tetragonal Cs2MgI2Cl2 (I4/mmm, tetragonal) by r²SCAN+rVV10 => net moment 0.00 μB/atom
lithium niobite (LiNbO2) by r2SCAN => net moment 0.00 μB/atom